Calculated properties

Calculations on lithium incorporated on the hafnium sublattice in monoclinic HfO2 (P21/c) (charge -2, spin 1/2, about C1 symmetry, nucleus: Hf with 7 O at 2.04 to 2.26 Å, 4.76 Å from the atom with the most spin) with HSE06 hybrid DFT (remark: this charge is never the stable one) yield a site spin magnetisation (Voronoi-cell integration) of 0.001 electrons and a d-orbital spin population in the atom's PAW sphere of 0.001 electrons. With PBEsol on HSE06 geometries, we obtain for a hydrogen interstitial in HfZrO4 (Pc) (polar orthorhombic phase, Hf and Zr in alternate (001) planes, charge 0, spin 1/2, about C1 symmetry, nucleus: Zr with 7 O at 2.03 to 2.29 Å, 3.55 Å from the atom with the most spin) (remark: this charge is never the stable one) a site spin magnetisation (Voronoi-cell integration) of 0.009 electrons. Calculations on a vacancy of O next to a vacancy of O in HfSiO4 (I41/amd) (charge -1, spin 1/2, about C1 symmetry, nucleus: Si with 3 O at 1.69 to 1.70 Å, 3.02 Å from the atom with the most spin) with DD-PBE0 on HSE06 geometries (remark: this charge is never the stable one) yield a site spin magnetisation (Voronoi-cell integration) of 0.089 electrons. Calculations on Se on Si's site next to a vacancy of Si in diamond cubic Si (Fd-3m) (charge -1, spin 1/2, about Cs symmetry, nucleus: Si with 4 Si at 2.36 Å, 4.08 Å from the atom with the most spin, mean of 2 alike) with PBEsol on HSE06 geometries (remark: not a gapped ground state in this method; sensitive to the k-mesh) yield a site spin magnetisation (Voronoi-cell integration) of 0.014 electrons. With HSE06 hybrid DFT, we obtain for a silicon-site vacancy paired with nitrogen incorporated on the carbon sublattice in 3C-SiC (F-43m) (3C polytype, charge 0, spin 3/2, about C3v symmetry, nucleus: Si with 4 C at 1.84 to 1.90 Å, 1.84 Å from the atom with the most spin, mean of 6 alike) (remark: a state with opposed spins is lower; not HSE06's ground state) a site spin magnetisation (Voronoi-cell integration) of 0.010 electrons, an integrated s spin density inside the atomic PAW sphere of -0.004 electrons, a net p-electron spin within the atom's projector augmented-wave sphere of -0.009 electrons and a d-orbital spin population in the atom's PAW sphere of 0.012 electrons. With HSE06 hybrid DFT, we obtain for carbon incorporated on the oxygen sublattice in quartz (SiO2) (P3221) (charge -1, spin 1/2, about C1 symmetry, nucleus: Si with 3 O at 1.64 to 1.65 Å and 1 C at 1.74 Å, 1.74 Å from the atom with the most spin) a site spin magnetisation (Voronoi-cell integration) of 0.042 electrons, an integrated s spin density inside the atomic PAW sphere of -0.005 electrons, a net p-electron spin within the atom's projector augmented-wave sphere of 0.003 electrons and a d-orbital spin population in the atom's PAW sphere of 0.015 electrons. With DD-PBE0 on HSE06 geometries, we obtain for Y on Si's site in β-Si3N4 (P63/m) (charge +1, spin 1, about Cs symmetry, nucleus: Si with 4 N at 1.69 to 1.78 Å, 1.78 Å from the atom with the most spin) a site spin magnetisation (Voronoi-cell integration) of -0.003 electrons. With DD-PBE0 on HSE06 geometries, we obtain for a tin-site vacancy paired with fluorine incorporated on the oxygen sublattice in rutile SnO2 (P42/mnm) (charge -2, spin 1/2, about C1 symmetry, nucleus: Sn with 6 O at 2.03 to 2.07 Å, 3.95 Å from the atom with the most spin) a site spin magnetisation (Voronoi-cell integration) of 0.000 electrons. Calculations on a silicon-site vacancy paired with phosphorus incorporated on the germanium sublattice in zinc-blende SiGe (F-43m) (an ordered alloy, charge 0, spin 1/2, about Cs symmetry, nucleus: Si with 4 Ge at 2.39 to 2.43 Å, 5.91 Å from the atom with the most spin, mean of 2 alike) with r²SCAN on HSE06 geometries yield a site spin magnetisation (Voronoi-cell integration) of 0.032 electrons. With PBEsol on HSE06 geometries, we obtain for the oxygen self-interstitial paired with silicon incorporated on the indium sublattice in cubic In2O3 (charge +2, spin 1/2, on the In site with 6 O at a mean 2.19 Å, about C1 symmetry, nucleus: Si with 6 O at 1.73 to 1.92 Å, part of the defect, 1.87 Å from the atom with the most spin) a site spin magnetisation (Voronoi-cell integration) of -0.006 electrons. With r²SCAN on HSE06 geometries, we obtain for a gallium-site vacancy in GaP (charge -2, spin 1/2, about C3v symmetry, nucleus: Ga with 4 P at 2.36 to 2.39 Å, 2.36 Å from the atom with the most spin, mean of 3 alike) a site spin magnetisation (Voronoi-cell integration) of 0.008 electrons. Calculations on an arsenic-on-gallium antisite defect in GaAs (charge +1, spin 1/2, about Td symmetry, nucleus: Ga with 4 As at 2.45 to 2.46 Å, 4.7 Å from the atom with the most spin, mean of 6 alike) with r²SCAN on HSE06 geometries yield a site spin magnetisation (Voronoi-cell integration) of 0.000 electrons. With HSE06 hybrid DFT, we obtain for carbon incorporated on the aluminum sublattice in α-Al2O3 (charge +3, spin 1, about C1 symmetry, nucleus: Al with 6 O at 1.83 to 1.99 Å, 1.85 Å from the atom with the most spin) a site spin magnetisation (Voronoi-cell integration) of -0.009 electrons, an integrated s spin density inside the atomic PAW sphere of -0.003 electrons, a net p-electron spin within the atom's projector augmented-wave sphere of -0.005 electrons and a d-orbital spin population in the atom's PAW sphere of -0.001 electrons. Calculations on lanthanum incorporated on the zirconium sublattice in m-ZrO2 (charge 0, spin 1/2, about C1 symmetry, nucleus: La with 7 O at 2.25 to 2.44 Å, part of the defect, 2.37 Å from the atom with the most spin) with HSE06 hybrid DFT (remark: a lower, rearranged state exists) yield a site spin magnetisation (Voronoi-cell integration) of 0.023 electrons, an integrated s spin density inside the atomic PAW sphere of 0.003 electrons, a net p-electron spin within the atom's projector augmented-wave sphere of 0.015 electrons, a d-orbital spin population in the atom's PAW sphere of 0.003 electrons and a f-electron spin density integrated over the atomic PAW sphere of 0.003 electrons. Calculations on a vacancy of O next to a vacancy of O in hexagonal La2O3 (P-3m1) (charge +1, spin 1/2, on the O site with 6 La at a mean 2.73 Å and the O site with 4 La at a mean 2.39 Å, about Cs symmetry, nucleus: La with 6 O at 2.35 to 2.62 Å, 4.02 Å from the atom with the most spin) with PBEsol on HSE06 geometries yield a site spin magnetisation (Voronoi-cell integration) of 0.128 electrons.